Simulation summary

orthorhombic CrNi3 in Pmmm | PBEsol+DMFT | largest lasting moment of a d shell in the paramagnet: 0.960 μB | largest instantaneous moment of a d shell: 2.269 μB | mass enhancement of the quasiparticles: 1.819
orthorhombic TiPtGeSi in Pmn21 | PBEsol+DMFT | largest lasting moment of a d shell in the paramagnet: 0.129 μB | largest instantaneous moment of a d shell: 1.627 μB | mass enhancement of the quasiparticles: 1.117
cubic Fe9Se8 in Fm-3m | PBEsol+DMFT | largest lasting moment of a d shell in the paramagnet: 1.809 μB | largest instantaneous moment of a d shell: 2.358 μB | mass enhancement of the quasiparticles: 4.562
orthorhombic Mn3Co2PtNi2 in Fmm2, -1.2% biaxial strain in the (001) plane | PBEsol+DMFT | largest lasting moment of a d shell in the paramagnet: 3.132 μB | largest instantaneous moment of a d shell: 3.391 μB